1. FeO₆Sn₂Zn (space group R3), Co at the Fe position (CoFe), 1 out of 4: r2SCAN meta-GGA (remark: doubtful: the cells may differ in a second way, such as a distortion that only some of them made, so their differences needn't come from the stated change) substitution energy -0.53 eV
2. Ca₂S₄Sn (space group Pbam): DFT-LDA (remark: doubtful: it includes the strain energy of another functional's geometry) formation energy -1.64 eV atom⁻¹